Crystal & Space group & Case & measured & Functional & Result \\
\hline
Zr2Pb & P63/mmc & interstitial O & - & r²SCAN & change in total magnetic moment of the cell on adding one O atom 0.69 μB \\
Mg2Co3Ge & P63/mmc & interstitial H & - & r²SCAN & binding energy of a single interstitial H atom 0.08 eV; volume change on inserting one H atom 3.5 Å3; change in total magnetic moment of the cell on adding one H atom 0.74 μB; decrease in total magnetic moment on adding one H atom -0.74 μB \\
ZnBeTe$_2$ & #160 & - & - & r2SCAN+rVV10 & density ρ 5.42 g/cm³; decomposition energy (negative if stable) 28 meV atom⁻¹; atomisation energy per atom 3.11 eV/atom \\
La$_2$AcNi$_6$B$_6$C$_3$ & #71 & (211) face, ISPIN = 1 & - & r²SCAN & specific surface energy 1.47 J m⁻² \\
Sr3Pt2 & R-3 & - & - & r²SCAN & magnetization M 0.00 μB/atom \\
rutile HfO$_2$ & #136 & $\mathrm{He_{i}}$ defect & - & r²SCAN & binding energy of a single interstitial He atom -1.52 eV; volume change on inserting one He atom 1.6 Å3 \\
NaBa$_2$La$_2$Zn$_{12}$ & #139 & - & - & r2SCAN+rVV10 & density ρ 5.65 g/cm³; decomposition energy (negative if stable) 12 meV atom⁻¹; atomisation energy per atom 2.30 eV/atom; electronic density of states at the Fermi level N(E$_F$) 0.58 per eV per atom \\
SnS$_2$ & #166 & - & SnS2 (P-3m1): cohesive energy = 3.49 eV per atom (heats of formation); SnS2 (hexagonal, P-3m1): density = 4.5 g/cm³ & r2SCAN+rVV10 & density ρ 4.38 g/cm³; decomposition energy (negative if stable) -86 meV atom⁻¹; atomisation energy per atom 3.73 eV/atom \\
RbKCu$_2$Se$_2$ & #164 & - & - & HSE & V/N 25.6 Å3/atom \\
Ga7AlSb8 & F-43m & - & - & r2SCAN+rVV10 & density ρ 5.42 g/cm³; decomposition energy (negative if stable) 1 meV atom⁻¹; atomisation energy per atom 3.17 eV/atom \\
W8TcSi & P4mm & - & - & r²SCAN & formation enthalpy -0.03 eV/atom \\
Zn$_4$PS$_2$Cl & #121 & - & - & HSE & calculated E$_g$ (direct) 2.99 eV; density ρ 3.86 g/cm³; decomposition energy (negative if stable) 21 meV atom⁻¹ \\